Calculated properties

crystal, symmetry, theory, remark, result, experiment
Sc5MgSn3, P63/mcm, DFT (r2SCAN), -, density of states at the Fermi energy including spin-orbit interaction 0.60 per eV per atom, -
Hf6ZnGa, "P4/mmm, #123", DFT (r2SCAN), "metallic, and in good metals electrons carry most of the heat", bulk/shear modulus ratio 1.81; compressional wave velocity 3.90 km s⁻¹; speed of sound (transverse waves) 2.20 km s⁻¹; average sound speed v_avg 2.45 km s⁻¹; θD 270 K; minimum phonon thermal conductivity 0.63 W m⁻¹ K⁻¹, -
HgI2, "Cmc2_1, #36", r2SCAN+rVV10, -, CBM effective mass 0.80 m0, "HgI2 (phase not stated): electron mass = 0.37 m_e (single crystal, in the basal plane, 1.2 K, cyclotron resonance)"
Ca2Ni3AlP4, P-4m2, DFT (r2SCAN), -, average volume per atom 15.0 Å³/atom, -
Rh4Ir, "I4/m, #87", DFT (r2SCAN), -, stiffness coefficient c16 -36.3 GPa, -
Co3Pt2, Fdd2, DFT (r2SCAN), -, magnetization 1.24 T; spin polarisation P(EF) -66 %, -
MgZn3W4O16, P2, DFT (r2SCAN), -, bulk/shear modulus ratio 2.70; compressional wave velocity 5.55 km s⁻¹; speed of sound (transverse waves) 2.76 km s⁻¹; average sound speed v_avg 3.10 km s⁻¹; θD 416 K; minimum phonon thermal conductivity 1.2 W m⁻¹ K⁻¹, -
Li2PtH6, "Fm-3m, #225", DFT (r2SCAN), -, bulk/shear modulus ratio 1.30; compressional wave velocity 3.75 km s⁻¹; speed of sound (transverse waves) 2.31 km s⁻¹; average sound speed v_avg 2.55 km s⁻¹; θD 374 K; minimum phonon thermal conductivity 1.1 W m⁻¹ K⁻¹, -